| Crystal | Space group | Case | Functional | Remark | Result | experiment |
|---|---|---|---|---|---|---|
| LuVRu4Sn2(312) | P4/mmm, #123 | - | r²SCAN | - | surface energy 2.14 J/m2 | - |
| TaFe3 | I-42d, #122 | - | r²SCAN | - | self-consistent r2SCAN anisotropy field 0.3 T; magnetic hardness parameter κ (self-consistent r2SCAN) 0.33; theoretical limit of the maximum energy product (self-consistent r2SCAN) 298 kJ/m³; r2SCAN saturation magnetization μ_0M_s 1.47 T | - |
| Cs7(CN)Br6 | P1, #1 | - | r²SCAN | - | net spin moment 0.00 μB/atom | - |
| LiYVO4 | Cmcm, #63 | - | HSE | - | calculated minimum direct band gap 2.99 eV | - |
| Ge2Sb2Te5 | R-3m, #166 | - | vdW-DF3-opt2 | - | formation energy from the elements -0.08 eV atom⁻¹ | Ge2Sb2Te5 (layered tetradymite-like, P-3m1): formation enthalpy = -96.16 kJ/mol (298 K, silver-saturated, extrapolated from 455-505 K, EMF of galvanic cells) |
| MgHfF6 | Fm-3m, #225 | - | r²SCAN | - | modulus of rigidity (G) 41 GPa; Young's modulus of elasticity 105 GPa | - |
| MgMn2Pd3 | Pmmm, #47 | compare: mixture | BEEF-vdW | - | BEEF-vdW formation energy -0.474 eV atom⁻¹; formation energy uncertainty from the BEEF-vdW ensemble 0.139 eV atom⁻¹; uncertainty in the energy above the competing-phase mixture 7 meV per atom; fraction of ensemble samples in which its formation from the competing phases is energetically favourable 0.00 % | - |
| VPd2 | Pnma, #62 | - | r²SCAN | - | density 9.99 g/cm³; E_compound − E_competing phases 35 meV per atom; E_coh 4.57 eV atom⁻¹; Fermi-level density of states 0.79 per eV per atom | - |
| Ba3CS | P-1, #2 | compare: mixture | GGA-PBEsol | - | V_PBEsol 37.60 Å^3/atom; E_f (PBEsol) -0.811 eV atom⁻¹; largest magnetic moment on any atom in GGA-PBEsol 0.00 Bohr magnetons | - |
| Cu5O4 | P-1 | - | r²SCAN+U | - | E_compound − E_competing phases 43 meV per atom | - |
| Li5Fe2N4 | I222, #23 | - | r²SCAN | - | maximum magnetic moment on an individual atom 2.91 Bohr magnetons; saturation magnetization 0.00 T | - |
| Ni2O(AsO4) | C2/c, #15 | - | r²SCAN+U | the magnetic order is undecided | maximum magnetic moment on an individual atom 1.64 Bohr magnetons; saturation magnetization 0.39 T; magnitude of the spin polarization at the Fermi level 100 %; energy by which FM order is favored over the best competing order 1.8 meV per magnetic atom | - |